When RuLi₂Na₃O₄ in C2, monoclinic is calculated with DFT (r2SCAN), the formation energy is -1.6 eV per atom.

We ran r²SCAN+rVV10 on Ta_Ge in GeBi₂Te₄ in R3̄m, rhombohedral (1 in 4) and found that its net spin moment of the cell is 3 μB and its largest spin moment on one atom is 1.738 μB.

We ran MACE-MPA-0 (machine-learned potential) on the (001) facet of In₄Ni₃ in C2/m, monoclinic (9.8 Å film) and found that its surface energy is 0.9 J/m².

When the (101̄0) facet of CdPb₂Se₃ in P3̄m1, trigonal (7.3 Å film) is calculated with DFT (r2SCAN), the surface energy is 0.4 J/m².

When the (101) surface of CaSc4Zn5 in P4/mmm (6.6 Å film) is calculated with DFT (PBEsol), the surface energy is 1.5 J/m².

We ran WC on the (010) facet of WSrBa₂O₆ in C2/m, monoclinic (12.0 Å film) and found that its calculated smallest direct gap is 3.074 eV.

We ran DFT (r2SCAN) on the (112̄0) facet of In₂NiPt₃La₂ in P3m1, trigonal (4.6 Å film) and found that its calculated band gap is 0.0 eV.

When V_Ti× (site 3 of 4) in Nb₃Ti₅C₄ in Cm, monoclinic (24-atom cell) is calculated with DFT (PBEsol), the density of states within about 0.4 eV of the Fermi level is 0.571 states/eV per atom.